We ran HSE06 on Ga1 Y1 Zn4 in No. 65 and found that its computed band gap is 0.00 eV. We ran HSE06 on Cs2CrOBr5 in I4mm and found that its computed band gap is 1.50 eV. When Al1 Bi1 H6 in No. 225 is calculated with HSE06, the computed band gap is 0.00 eV. We ran HSE06 on Ge1 Sc2 Te4 in No. 227 and found that its computed band gap is 0.94 eV. When Cr5 Ir1 in No. 123 (-1.5% biaxial strain in the (001) plane) is calculated with AM05, the computed band gap is 0.00 eV. When a 2D form of Pb1 Se2 Sn1 (on the lattice of SnHgSe2) is calculated with PBEsol, the computed band gap is 0.32 eV. We ran HSE06 on Si5 Sn3 in No. 25 and found that its computed band gap is 0.40 eV. We ran HSE06 on C1 Ge1 Pb1 in No. 109 and found that its computed band gap is 0.00 eV. When C3 Si2 in No. 44 is calculated with GFN1-xTB (tight binding), the computed band gap is 0.00 eV. When H2 Mg2 O3 in No. 164 is calculated with HSE06+D3(BJ), the computed band gap is 5.61 eV. When Ge1 Hg3 O4 in No. 1 (+1.5% biaxial strain in the (100) plane, other dimensions held) is calculated with LDA, the computed band gap is 1.75 eV. When As2 Sc3 Se1 in No. 164 (on the lattice of Sc3As2S) is calculated with HSE12s, the computed band gap is 0.00 eV. We ran r2SCAN on Mg2 Ni1 O4 in No. 65 and found that its computed band gap is 1.67 eV. We ran HSE06 on F6 Na1 Ni1 Tl2 in No. 139 and found that its computed band gap is 1.47 eV. When Al2 Cu1 N1 Se2 in No. 119 is calculated with MS-B86bl, the computed band gap is 0.00 eV. When Cu2SiSe3 in Cc (-2.4% biaxial strain in the (010) plane) is calculated with HSE06, the computed band gap is 1.60 eV. We ran PBEsol+DMFT on S4 Se2 Ta1 Ti2 in No. 156 and found that its computed band gap is 0.00 eV. When H1 I3 in No. 11 (at 4.5 GPa) is calculated with PBEsol+D3 (remark: doubtful: the gap is so narrow that the bands may be crossed or inverted), the computed band gap is 0.06 eV. When Mg1 Ni1 O2 in No. 47 is calculated with PBEsol, the computed band gap is 0.77 eV. We ran HSE06+D3(BJ) on In1 Nb1 S3 in No. 11 (+1% biaxial strain in the (100) plane) and found that its computed band gap is 0.00 eV. We ran HSE06 on Br6 Ge2 Pb1 in No. 12 (remark: doubtful: the cells may differ in a second way, such as a distortion that only some of them made, so their differences needn't come from the stated change) and found that its computed band gap is 4.02 eV. When Ag1 Al1 Cd2 Se4 in No. 121 is calculated with HSE06, the computed band gap is 1.86 eV. We ran r2SCAN+rVV10 on Ge1 Sn2 Te6 in No. 164 and found that its computed band gap is 0.00 eV. When ScBN2 in Aem2 is calculated with rev-vdW-DF2, the computed band gap is 0.00 eV. We ran HSE06 on L12 Fe3Ga in No. 221 (+0.75% uniaxial strain along [111]) and found that its computed band gap is 0.00 eV. We ran GLLB-SC on InGaP2 in P3m1 (-4.5% biaxial strain in the (0001) plane) and found that its computed band gap is 1.39 eV. When unstrained InGaP2 (phase not stated) is measured, the band gap is 1.8 eV. When cobalt diselenide in No. 12 (at 6 GPa) is calculated with PBEsol+DMFT, the computed band gap is 0.00 eV. When CoSe2 (phase not stated) at ambient pressure is measured, the band gap is 0 eV (a metal, no gap). When Al3 Co1 Ni1 in No. 156 is calculated with PBEsol, the computed band gap is 0.00 eV. When O5 Pd1 Ra1 Sr2 in No. 71 (-1.6% uniaxial strain along [010]) is calculated with PBEsol, the computed band gap is 0.00 eV. We ran r2SCAN+rVV10 on TiPdAu in I4mm (-3% uniaxial strain along [110]) and found that its computed band gap is 0.00 eV. We ran r2SCAN on Ga1 Ni1 Pt1 Ti1 in No. 216 and found that its computed band gap is 0.00 eV. When C4H2N10O7 in Pc (at 3 GPa) is calculated with LDA, the computed band gap is 2.01 eV.